Computed values

Crystal & System & Functional & Remark & Lower limit of log10 of the uptake rate on Mo(110) over that on AlN (250 °C) & Lower limit of log10 of the uptake rate on Mo(110) over that on AlN (400 °C) & Lower limit of log10 of the uptake rate on Mo(110) over that on AlN (550 °C) & Upper limit of log10 of the uptake rate on Mo(110) over that on AlN (250 °C) & Upper limit of log10 of the uptake rate on Mo(110) over that on AlN (400 °C) & Upper limit of log10 of the uptake rate on Mo(110) over that on AlN (550 °C) \\
\hline
bare Mo(110) vs. AlN(0001) with every outermost Al atom capped, NH$_{2}$:NH$_{3}$ = 3:1 & initial uptake of MoO2Cl2 with no inhibitor, precursor at 10 Pa & transition-state theory on rev-vdW-DF2//r2SCAN+rVV10 (no better than guessing on published processes) & this method missed its lab check on sticking probabilities; first steps on ideal surfaces, not a film's selectivity; the limits are for a further step that takes 1 s or no time; this approach missed its lab check on selectivity; uptake on AlN is rough; uptake on Mo(110) may be too high & 3.9 & 4.4 & 4.6 & 7.1 & 6.8 & 6.6 \\